First-principles data

α-quartz GeO2, (0001) slab, 5.7 Å thick / PBE0@PBE / ionization potential (IP) 9.92 eV
PtNiGeSi (Pmc2_1) / PET-OMat-S (machine-learned potential) / atomic volume 14.5 Å³ per atom
Bi2O2Te (I4/mmm), (101) slab, 7.7 Å thick / DFT (PBE) / ionization potential (IP) 4.17 eV
BaSeO3 (P2_1/m) / DFT (PBEsol) / atomic volume 17.2 Å³ per atom
LiLaAg2 (P4/mmm) / DFT (PBE) (remark: doubtful: it includes the strain energy of another functional's geometry) / formation energy referenced to the Pm-3m phases of LiAg and LaAg 111.5 meV atom⁻¹
InAlGa2Sb4 (Pmm2) / DFT (PBE) / theoretical band-gap energy 0.00 eV
Al2NP (P3m1), (11-20) surface, 3.5 Å film / HSE06 hybrid DFT / ionization potential (IP) 6.35 eV
Ru5Pt3 (Pmm2), substitutional gold impurity at the platinum site (AuPt) (site 3 of 3), 16.7% Au substitution / DFT (PBE) / length of lattice vector a 2.761 Å / b 4.395 Å / unit-cell edge length c 9.631 Å / average distance from the dopant site to its 12 nearest neighbors 2.788 Å / ΔV_atom/V_atom 0.922 %